{"compound": "carbon dangling bond (three silicon neighbors) with added oxygen near the interface between SiO2 and the polar faces of 4H-SiC", "system": "distance from interface 2 0.9 Å, within 4H-SiC, (000-1) C-face in contact with SiO2", "method": "r2SCAN", "remark": "one site in one model; shallow levels aren't counted; a lower structure may be missing; the passivant also bonds to other atoms", "favoured charge state with the Fermi energy at the 4H-SiC VBM [e]": 1, "equilibrium defect charge with EF aligned to the bottom of the conduction band of 4H-SiC [e]": -1}
{"compound": "interstitial oxygen near the 4H-SiC(0001)/Al2O3 interface", "system": "a-Al2O3 on 4H-SiC(000-1), C face, interface 2, 0.5 Å into the Al2O3, neighbours 3 Al at q = 0, 4 Al at q = -2", "method": "HISS", "remark": "one site in one model; shallow levels aren't counted; includes a wider rearrangement of the stack; the defect moves or rebonds away from this site; its depth differs with its charge", "favoured charge state with the Fermi energy at the 4H-SiC VBM [e]": 0.00, "equilibrium defect charge with EF aligned to the bottom of the conduction band of 4H-SiC [e]": -2}